First-principles data

r2SCAN+rVV10 gives cubic Ba1 O6 Pd1 Sr1 Ti1 (F-43m, No. 216) a shear modulus of 105 GPa and a Young's modulus of 264 GPa. r²SCAN gives the (10-12) surface of LaCuSb (P63/mmc) a work function of 3.24 eV. r²SCAN gives the (100) surface of SmAlO3 (Pnma) a surface energy of 1.81 J/m2. r2SCAN+U+rVV10 gives the (11-1) surface of PdV2O6 (C2/c) (remark: perhaps lowered by a distortion) a surface energy of 0.67 J/m2. r²SCAN predicts that PbSbF7 (P21) has a formation energy of -2.55 eV/atom. r²SCAN gives the orthorhombic Ag1 Ge1 In1 S4(010) surface (Pnma, No. 62) a surface energy of 0.27 J/m2. r²SCAN gives the (101) surface of tetragonal Tb2Ge2O7 (terbium digermanate) (P41212, No. 92) a surface energy of 1.36 J/m2. r2SCAN+rVV10 gives tetragonal Ac5 Ag1 S4 (P4/mmm, No. 123) a bulk modulus of 69 GPa. HSE predicts that rhombohedral Br12 Li1 Rh1 Sc6 (R-3, No. 148) has a theoretical least direct gap of 0.69 eV. r²SCAN predicts that cubic Cu1 Fe1 Rh2 (Fm-3m, No. 225) has a formation energy of -0.09 eV/atom. r²SCAN predicts that tetragonal Rb1 Si1 Te2 (I-42m, No. 121) has a net magnetic moment of 0.00 μB/atom. r2SCANh predicts that orthorhombic Ge1 Pt31 S32 (Amm2, No. 38) has a theoretical band gap with spin-orbit coupling of 1.01 eV, a density of 9.96 g/cm³ and an energy above competing phases of 16 meV/atom. r2SCAN+rVV10 gives orthorhombic Cs2 Cu1 Li1 Te2 (Ibam, No. 72) a net magnetic moment of 0.00 μB/atom. GGA-PBEsol gives orthorhombic Hf3 N5 Y1 (Cmcm, No. 63) a formation energy of -1.83 eV/atom. r²SCAN gives tetragonal Al5 Co9 Pt1 Te2 (I4mm, No. 107) a volume of 13.6 Å³/atom. r2SCAN+rVV10 predicts that the cubic Al2 Cu1 Rh1(211) surface (Fm-3m, No. 225) has a work function of 4.55 eV. r²SCAN predicts that the (100) surface of Ta2O5 (Pnma) has a surface energy of 0.75 J/m2. the study of adsorption in HSE06 (starting from r2SCAN's structures) predicts that the monoclinic C4 Hf11 N16 Sc9(001) surface (C2/m, No. 12) has an adsorption energy of H by HSE06 of 0.35 eV. r²SCAN predicts that trigonal Mo4 N15 Ti12 (P-3m1, No. 164) has a net magnetic moment of 0.00 μB/atom. r²SCAN gives hexagonal B1 Ru2 (P63/mmc, No. 194) a net magnetic moment of 0.00 μB/atom. r²SCAN predicts that tetragonal Co1 Cu2 Ga7 (P4/mnc, No. 128) has a volume of 14.6 Å³/atom. GGA-PBEsol gives trigonal C6 Sn4 Ta4 Ti5 (P3m1, No. 156) a density of 9.37 g/cm³, an energy above competing phases of -8 meV/atom and a states at Fermi level of 0.52 per eV per atom. the study of adsorption in HSE06+D4 (starting from r2SCAN+rVV10's structures) gives the monoclinic Cs2 Sn1 Te4 Zr1(10-1) surface (P2/c, No. 13) (slab: large) an adsorption energy of CO by HSE06+D4 of -0.84 eV. HSE gives orthorhombic Al1 In2 Mg3 P3 S1 Se2 (Pmn21, No. 31) (remark: or more) a hole mass in HSE06, in the heaviest direction of 50 mₑ. r²SCAN predicts that the H_i defect in alpha-moly disilicide (I4/mmm, No. 139) has a binding energy of one added H atom of -1.50 eV, a volume that one added H atom takes up of 3.4 Å³ and a change of the cell's net moment with one H atom added of 0.00 μB. HSE predicts that rhombohedral Cu1 N3 Zr2 (R-3m, No. 166) has a theoretical least direct gap of 2.55 eV and a theoretical band gap with spin-orbit coupling of 2.35 eV. r²SCAN gives trigonal C3 Pt2 Ta4 (P-3m1, No. 164) a formation energy of -0.62 eV/atom. r²SCAN gives NiAsTe (P213) a formation energy of -0.20 eV/atom. r²SCAN predicts that tetragonal Ba2 La1 Nb2 O12 Ru2 Sr1 (P42/nnm, No. 134) has a density of 6.89 g/cm³, an energy above competing phases of 57 meV/atom, a cohesive energy of 6.21 eV/atom and a states at Fermi level of 0.28 per eV per atom. r²SCAN predicts that orthorhombic Al1 In3 N4 (Pmn21, No. 31) has a volume of 14.1 Å³/atom. GGA-PBEsol predicts that triclinic Li5 Na1 O24 Sb1 V5 Zn6 (P1, No. 1) has a density of 3.56 g/cm³. r2SCAN+D4 gives trigonal HfTe2 (hafnium(IV) telluride) (P-3c1, No. 165) a formation energy of -0.97 eV/atom.